Simulation summary

DD-PBE0 on HSE06 geometries run on wurtzite zinc monoxide in P63mc, vacancy–aluminum complex (V_Zn–Al_Zn), charge 0, spin 1/2, about C1 symmetry, nucleus: Zn with 4 O at 1.97 to 1.98 Å, 4.81 Å from the atom with the most spin finished: quadrupole coupling eQVzz/h of ⁶⁷Zn = 2.73 MHz, net spin on the atom (in its Voronoi cell) = 0.002 electrons